{"compound": "Hf2 In1 Ti2", "space_group": "Pmmn", "system": "SL with (m, n) = (2, 2)", "method": "r²SCAN", "density of states within about 0.4 eV of the Fermi level [states/eV per atom]": 1.043}
{"compound": "C1 Hf2 N2 Zr2", "space_group": "I-4m2", "system": "SL with (m, n) = (1, 1)", "method": "r²SCAN", "density of states within about 0.4 eV of the Fermi level [states/eV per atom]": 0.502}
{"compound": "Au2 Cu4 Pd1", "space_group": "P-4m2", "method": "r²SCAN", "density of states within about 0.4 eV of the Fermi level [states/eV per atom]": 0.285}
{"compound": "Bi1 Ge1 Hg1 Sb1", "space_group": "I2_12_12_1", "system": "SL with (m, n) = (1, 1)", "method": "BLYP", "density of states within about 0.4 eV of the Fermi level [states/eV per atom]": 0.172}
{"compound": "Hf1 In1 Sc2", "space_group": "P4/mmm", "method": "TPSS", "density of states within about 0.4 eV of the Fermi level [states/eV per atom]": 0.982}
{"compound": "ordered Ta0.5Nb0.5Ir3", "space_group": "P-3m1", "system": "SL with (m, n) = (2, 2)", "method": "mBEEF", "density of states within about 0.4 eV of the Fermi level [states/eV per atom]": 0.363}
{"compound": "Fe1 Ru1 V2", "space_group": "Pmma", "system": "SL with (m, n) = (4, 4)", "method": "GGA-PBEsol", "density of states within about 0.4 eV of the Fermi level [states/eV per atom]": 1.280, "spin polarisation near the Fermi level [%]": 25.97, "largest spin moment on one atom [μB]": 1.275}
{"compound": "Sn1 Zr3", "space_group": "P6_3/mmc", "method": "r²SCAN+rVV10", "density of states within about 0.4 eV of the Fermi level [states/eV per atom]": 0.875}
{"compound": "Ba1 Co1 Fe1 P2", "space_group": "I-4m2", "method": "SOGGA", "density of states within about 0.4 eV of the Fermi level [states/eV per atom]": 0.535}
{"compound": "Lu1 Sc1 Se2", "space_group": "P-6m2", "system": "SL with (m, n) = (2, 2)", "method": "MS-PBEl", "density of states within about 0.4 eV of the Fermi level [states/eV per atom]": 0.418}
{"compound": "B2 RhAl", "method": "HSE", "density of states within about 0.4 eV of the Fermi level [states/eV per atom]": 0.208}
{"compound": "Sb3TeS", "space_group": "P2/c", "system": "2 + 2 superlattice", "method": "r²SCAN", "density of states within about 0.4 eV of the Fermi level [states/eV per atom]": 0.389}
{"compound": "Co1 La1 Sr1", "space_group": "Cmcm", "method": "HSE", "density of states within about 0.4 eV of the Fermi level [states/eV per atom]": 0.742}
{"compound": "Nb1 Ni1 Pd1", "space_group": "Pmmm", "system": "SL with (m, n) = (1, 1)", "method": "MS-PBEl", "density of states within about 0.4 eV of the Fermi level [states/eV per atom]": 0.700}
{"compound": "PdPtIn3Ga", "space_group": "Cmme", "system": "1 + 1 superlattice", "method": "mBEEF", "remark": "doubtful", "density of states within about 0.4 eV of the Fermi level [states/eV per atom]": 0.340}
{"compound": "ordered Ba2Zn0.5Cd0.5", "space_group": "P4/mmm", "system": "SL with (m, n) = (1, 1)", "method": "r²SCAN", "density of states within about 0.4 eV of the Fermi level [states/eV per atom]": 0.940}
{"compound": "Cl1 Hf1 I2", "space_group": "Ama2", "method": "vdW-DF", "remark": "doubtful", "density of states within about 0.4 eV of the Fermi level [states/eV per atom]": 0.519}
{"compound": "C1 La1 Nb1 Si2 V1", "space_group": "P4/mmm", "system": "SL with (m, n) = (1, 1)", "method": "GGA-PBEsol", "density of states within about 0.4 eV of the Fermi level [states/eV per atom]": 0.609}
{"compound": "Al1 Sc1 Zr1", "space_group": "P3m1", "system": "SL with (m, n) = (4, 4)", "method": "revTPSS", "density of states within about 0.4 eV of the Fermi level [states/eV per atom]": 1.061}
{"compound": "In1 Pt5", "space_group": "Cmmm", "method": "MS-PBEl", "remark": "doubtful: the average over energy may be far from the value at the Fermi level itself, and can even change the other way", "density of states within about 0.4 eV of the Fermi level [states/eV per atom]": 0.814}
{"compound": "Ta2RhAuCo2Cd2", "space_group": "P-4m2", "system": "1 + 1 superlattice", "method": "r²SCAN", "density of states within about 0.4 eV of the Fermi level [states/eV per atom]": 0.552, "spin polarisation near the Fermi level [%]": 15.20, "largest spin moment on one atom [μB]": 1.654}
{"compound": "ordered CaPd2Sn0.5Ge0.5Si", "space_group": "P4mm", "system": "SL with (m, n) = (1, 1)", "method": "AM05", "density of states within about 0.4 eV of the Fermi level [states/eV per atom]": 0.510}
{"compound": "Sc3Ru2Fe", "space_group": "Cmmm", "method": "HISS", "density of states within about 0.4 eV of the Fermi level [states/eV per atom]": 0.342, "spin polarisation near the Fermi level [%]": -5.00, "largest spin moment on one atom [μB]": 3.034}
{"compound": "BaSrO8", "space_group": "P2/m", "system": "2 + 2 superlattice", "method": "GGA-PBEsol", "remark": "doubtful: the cells may differ in a second way, such as a distortion that only some of them made, so their differences needn't come from the stated change", "density of states within about 0.4 eV of the Fermi level [states/eV per atom]": 0.780}
{"compound": "ordered ZrSi0.5Ge0.5", "space_group": "P2_1/c", "system": "SL with (m, n) = (2, 2)", "method": "MS-PBEl", "density of states within about 0.4 eV of the Fermi level [states/eV per atom]": 0.300}
{"compound": "ordered Sr0.5Ca0.5NbO3", "space_group": "P4/mmm", "system": "SL with (m, n) = (1, 1)", "method": "TPSS", "density of states within about 0.4 eV of the Fermi level [states/eV per atom]": 0.252}
{"compound": "HfZrCN", "space_group": "P-6m2", "system": "2 + 2 superlattice", "method": "vdW-DF", "density of states within about 0.4 eV of the Fermi level [states/eV per atom]": 0.292}
{"compound": "Ga2 Ir1 Ru1", "space_group": "Fm-3m", "method": "optB88-vdW", "density of states within about 0.4 eV of the Fermi level [states/eV per atom]": 0.382}
{"compound": "C2 Mo1 Ta1", "space_group": "P-6m2", "system": "SL with (m, n) = (4, 4)", "method": "GGA-PBEsol", "density of states within about 0.4 eV of the Fermi level [states/eV per atom]": 0.492}
{"compound": "S2 Sn1 Te2 Zr1", "space_group": "Cm", "method": "HSE06+D3(BJ)", "density of states within about 0.4 eV of the Fermi level [states/eV per atom]": 0.219}
{"compound": "Au1 Ni2 Pd2", "space_group": "Pmmm", "system": "SL with (m, n) = (1, 1)", "method": "GGA-PBEsol", "density of states within about 0.4 eV of the Fermi level [states/eV per atom]": 1.394, "spin polarisation near the Fermi level [%]": -51.86, "largest spin moment on one atom [μB]": 0.813}
{"compound": "Ga2 La1 Pd1 Si1", "space_group": "Imm2", "method": "GGA-PBEsol", "density of states within about 0.4 eV of the Fermi level [states/eV per atom]": 0.274}